Q: What does a search for surface states (r²SCAN, from the crystal's gap and with no slab) give for HoCrB4 in Pbam, No. 55 (remark: with no slab calculated; 4f levels left out)?
A: The calculated E_g(surface, semilocal) is 0.00 eV.

Task: estimate the a search for surface states (r²SCAN) result for CuGa2AsS2 in I-4m2, No. 119.
Answer: calculated E_g(surface, semilocal) 0.40 eV

Task: estimate the a search for surface states (r²SCAN+rVV10) result for GaAlSb2 in R3m (remark: may differ on a face or cut of like energy).
Answer: calculated E_g(surface, semilocal) 0.70 eV

Task: estimate the a search for surface states (r²SCAN) result for RuPS in P2_1/c, No. 14.
Answer: calculated E_g(surface, semilocal) 0.82 eV

Q: What does a search for surface states (r²SCAN, from the crystal's gap and with no slab) give for SrGaP in Pnma, No. 62 (remark: with no slab calculated)?
A: The calculated E_g(surface, semilocal) is 0.00 eV.